First-principles data

* gaseous AlMe2(StBu), name: (tert-butanethiolato)dimethylaluminium: G0W0@ωB97X-D3(BJ)//ωB97X-D3(BJ) (remark: not checked against measurements) ionisation energy of occupied level 14, counted from the highest, degenerate levels grouped 21.6 eV, ionisation energy of occupied level 15, counted from the highest, degenerate levels grouped 21.7 eV, ionisation energy of occupied level 16, counted from the highest, degenerate levels grouped 22.5 eV, ionisation energy of occupied level 17, counted from the highest, degenerate levels grouped 25.8 eV
* gaseous MgCp(NCO), name: (cyclopentadienyl)(isocyanato)magnesium: G0W0@ωB97X-D3(BJ)//ωB97X-D3(BJ) (remark: not checked against measurements) ionisation energy of occupied level 14, counted from the highest, degenerate levels grouped 32.5 eV
* gaseous In(OEt)3, name: triethoxoindium: G0W0@ωB97X-D3(BJ)//ωB97X-D3(BJ) (remark: not checked against measurements) ionisation energy of occupied level 14, counted from the highest, degenerate levels grouped 23.5 eV, ionisation energy of occupied level 15, counted from the highest, degenerate levels grouped 23.6 eV, ionisation energy of occupied level 16, counted from the highest, degenerate levels grouped 24.9 eV, ionisation energy of occupied level 17, counted from the highest, degenerate levels grouped 24.9 eV, ionisation energy of occupied level 18, counted from the highest, degenerate levels grouped 25.0 eV, ionisation energy of occupied level 19, counted from the highest, degenerate levels grouped 30.0 eV
* gaseous [InF3]2, name: indium trifluoride dimer: G0W0@ωB97X-D3(BJ)//ωB97X-D3(BJ) (remark: not checked against measurements) ionisation energy of occupied level 14, counted from the highest, degenerate levels grouped 37.6 eV